| Crystal | Space group | Case | Functional | Result |
|---|---|---|---|---|
| Cu₂TlRbO₂ | P-4m2 | - | r²SCAN+U | bulk modulus 26 GPa |
| Be₃GeP₂S₂ | P-4m2 | temperature: 300 | Boltzmann equation in r²SCAN | mean lattice thermal conductivity in r2SCAN at 300 K 54.2 W/(m K); lattice thermal conductivity in its worst direction at 300 K by the Boltzmann equation in r2SCAN 26.89 W/(m K); ratio of the best direction's lattice thermal conductivity to the worst's at 300 K by the Boltzmann equation in r2SCAN 2.53; mean width of the phonons, as a share of their frequency, at 300 K by the Boltzmann equation in r2SCAN 0.35 %; share of the lattice thermal conductivity that is tunnelling between modes at 300 K by the Boltzmann equation in r2SCAN 0.18 % |